Cd$_{6}$Te$_{5}$Se [I222, no. 23] by r2SCAN meta-GGA (remark: doubtful: it includes the strain energy of another functional's geometry) → formation energy from the elements -0.5 eV per atom
SnTiS$_{4}$ [P2$_{1}$/c, no. 14] by HSE06 hybrid DFT (remark: doubtful: it includes the strain energy of another functional's geometry) → formation energy from the elements -0.6 eV per atom
Rb2GeClBr3 [Immm] by PET-MAD-S 1.6 (machine-learned potential) → formation energy from the elements -1.6 eV per atom
CsKTe3 [Cmc21] by MS2 → formation energy from the elements -0.8 eV per atom
Nb$_{2}$CSe$_{2}$ [R$\bar{3}$m, no. 166] by PET-OMat-S (machine-learned potential) (remark: doubtful: it includes the strain energy of another functional's geometry) → formation energy from the elements -0.8 eV per atom
ZnTaTi$_{2}$ [P4/mmm, no. 123] by r2SCAN meta-GGA → formation energy from the elements -0.1 eV per atom
MoTaSe$_{3}$Te [Pmm2, no. 25] by rVV10 → formation energy from the elements -0.5 eV per atom
Tl$_{5}$LaTe$_{4}$ [C2/m, no. 12] by DFT (PBEsol) → formation energy from the elements -0.5 eV per atom
Al$_{4}$AgCuCo$_{2}$ [C222, no. 21] by r²SCAN+rVV10 → formation energy from the elements -0.2 eV per atom
Ga$_{2}$Pd$_{5}$Ba [Immm, no. 71] by DFT (PBEsol) → formation energy from the elements -0.6 eV per atom
IrAsSe [P213] by DFT (PBEsol) → formation energy from the elements -0.5 eV per atom
arsenopyrite-type RhP$_{2}$ [P2$_{1}$/c, no. 14] by SCAN+rVV10 (remark: doubtful: it includes the strain energy of another functional's geometry) → formation energy from the elements -0.8 eV per atom